Simulation summary

N2NbV in P-6, hexagonal | PET-MAD-S 1.6 (machine-learned potential) | elastic constant C44 201.5 GPa | Poisson's ratio (Hill average) 0.181 | longitudinal speed of sound in a polycrystal 8.842 km/s | transverse speed of sound in a polycrystal 5.520 km/s | elastic Debye temperature 847.0 K
AsN2PV4 in P-6m2, hexagonal | MACE-MPA-0 (machine-learned potential) | elastic constant C44 124.4 GPa | Poisson's ratio (Hill average) 0.279 | longitudinal speed of sound in a polycrystal 6.885 km/s | transverse speed of sound in a polycrystal 3.809 km/s | elastic Debye temperature 567.5 K
Be4S5Zn in R3m, rhombohedral | SevenNet-l3i5+D3(BJ) (machine-learned potential) | elastic constant C44 38.72 GPa | Poisson's ratio (Hill average) 0.288 | longitudinal speed of sound in a polycrystal 7.214 km/s | transverse speed of sound in a polycrystal 3.938 km/s | elastic Debye temperature 530.0 K
As2Ga4NSb in I-42m, tetragonal | MACE-MPA-0 (machine-learned potential) | elastic constant C44 36.62 GPa | Poisson's ratio (Hill average) 0.283 | longitudinal speed of sound in a polycrystal 4.289 km/s | transverse speed of sound in a polycrystal 2.359 km/s | elastic Debye temperature 282.4 K
AgInMg2Te4 in I-42m, tetragonal | PET-MAD-S 1.6+D3(BJ) (machine-learned potential) | elastic constant C44 17.09 GPa | Poisson's ratio (Hill average) 0.370 | longitudinal speed of sound in a polycrystal 3.331 km/s | transverse speed of sound in a polycrystal 1.514 km/s | elastic Debye temperature 158.2 K
Cd4ZnTe5 in R3m | PET-MAD-S 1.6+D3(BJ) (machine-learned potential) | elastic constant C44 12.00 GPa | Poisson's ratio (Hill average) 0.345 | longitudinal speed of sound in a polycrystal 3.234 km/s | transverse speed of sound in a polycrystal 1.572 km/s | elastic Debye temperature 163.7 K
Al2MoZn in I-4m2, tetragonal | PET-OMat-S (machine-learned potential) | elastic constant C44 97.76 GPa | Poisson's ratio (Hill average) 0.208 | longitudinal speed of sound in a polycrystal 6.636 km/s | transverse speed of sound in a polycrystal 4.028 km/s | elastic Debye temperature 539.4 K
Cu2Pt3Sr in P6/mmm, hexagonal | DFT (PBEsol) | elastic constant C44 64.55 GPa | Drude plasma energy (mean over directions) 3.844 eV | Drude plasma energy (in the basal plane) 3.764 eV | Drude plasma energy (along c) 3.999 eV | resistivity times mean free path, ρλ (mean over directions) 16.97 10⁻¹⁶ Ω m² | resistivity times mean free path, ρλ (in the basal plane) 16.91 10⁻¹⁶ Ω m²
ordered Cd0.5Zn0.5Se0.25Te0.75 in P3m1, trigonal | PET-OMat-S (machine-learned potential) | elastic constant C44 15.46 GPa | Poisson's ratio (Hill average) 0.314 | longitudinal speed of sound in a polycrystal 3.353 km/s | transverse speed of sound in a polycrystal 1.746 km/s | elastic Debye temperature 184.4 K
S4SeTeZn6 in P3m1, trigonal | PET-OMat-S (machine-learned potential) | elastic constant C44 24.81 GPa | Poisson's ratio (Hill average) 0.292 | longitudinal speed of sound in a polycrystal 4.639 km/s | transverse speed of sound in a polycrystal 2.513 km/s | elastic Debye temperature 297.1 K
NbPZr in I4/mmm, tetragonal | hybrid DFT (HSE06) | elastic constant C44 90.50 GPa | Poisson's ratio (Hill average) 0.333
Cl2Cs2F2Pb in I4/mmm, tetragonal | SevenNet-l3i5 (machine-learned potential) | elastic constant C44 6.13 GPa | Poisson's ratio (Hill average) 0.272 | longitudinal speed of sound in a polycrystal 2.800 km/s | transverse speed of sound in a polycrystal 1.567 km/s | elastic Debye temperature 164.6 K